First-principles data

diamond cubic Si (Fd-3m), Ga on Si's site next to interstitial Fe, charge +1, spin 2, about Cs symmetry, nucleus: Si with 3 Si at 2.35 to 2.37 Å, 1 Ga at 2.44 Å and 1 Fe at 2.81 Å, 2.81 Å from the atom with the most spin | PBEsol on HSE06 geometries | Voronoi atomic spin population ρ 0.041 electrons